First-principles data

Q: What does PET-OMAD-S (machine-learned potential) give for a (110)-oriented surface of Ca₅Pd₄Ag in P4/mmm (7.4 Å thick film)?
A: The γ_surf is 0.74 J m⁻².

Q: What does GGA-PBEsol give for an In_Ti center in a sheet of TiPtSe₄ (1 in every 6 substituted)?
A: The substitutional energy is 3.06 eV.

Task: estimate the LDA result for a (001)-oriented surface of Mn₂Fe in C2/c (9.8 Å thick film) (remark: doubtful: it includes the strain energy of another functional's geometry).
Answer: γ_surf 3.32 J m⁻²

Task: estimate the HSE result for a (110) film of LaSb (about 15 Å thick, with Gd for the outermost La).
Answer: net spin moment 1.54 μ_B/atom

Task: estimate the r²SCAN+rVV10 result for Zr2CrZn in P4/mmm.
Answer: atomic volume 17.5 Å^3/atom

Q: What does PET-OMat-S (machine-learned potential) give for ScAuZnIn in F4̄3m?
A: The shear modulus (VRH average) is 24.98 GPa, the VRH Young's modulus is 68.13 GPa, the C11 is 95.71 GPa, the C12 is 76.85 GPa, the C44 is 46.82 GPa and the ν (Hill average) is 0.363.

Q: What does r²SCAN give for Ta substituting for Zn in orthorhombic ZnSiN2 in Pna21 (1 in 8) (remark: doubtful)?
A: The calculated widest DOS gap near the Fermi level EF is 2.295 eV.

Q: What does BEEF-vdW give for Ni3Sb2As2 in P21/c?
A: The D(E) averaged from about 0.4 eV below to about 0.4 eV above EF is 0.513 states/eV per atom.

Task: estimate the r²SCAN result for a (100)-oriented surface of MnPdP in P4/nmm (3.6 Å thick film) (remark: doubtful).
Answer: D(E) averaged from about 0.2 eV below to about 0.2 eV above EF 0.417 states/eV per atom

Q: What does HSE give for a (100)-oriented surface of RbLiZnO₂ in C2/m (14.3 Å thick film)?
A: The average nearest-neighbor distance is 2.124 Å, the geometric slab thickness excluding atomic radii is 13.32 Å and the shortest interatomic distance is 1.732 Å.

Task: estimate the r²SCAN result for a W_Mo center (next to 12 Al) in TiMo₂Al₈ in Cm (1 in every 10 substituted).
Answer: lattice parameter along the a axis 9.240 Å, b-axis length 3.710 Å, cell parameter along the c axis 9.938 Å, ⟨dNN⟩ (dopant site, 12-fold coordination) 2.783 Å and atomic volume change ΔΩ/Ω0 -0.022 %

Q: What does r²SCAN+rVV10 give for a C_N center (next to 3 Mo and 3 W) in WMo₂CrN₄ in P6̄m2 (1 in every 16 substituted)?
A: The D(E) averaged from about 0.4 eV below to about 0.4 eV above EF is 0.502 states/eV per atom.